* NaH2S3 [P1]: r2SCAN+rVV10 compression modulus 15 GPa
* Sr2Pa2O7 [P21], neutral O vacancy, O-rich: r2SCAN meta-GGA formation energy 5.65 eV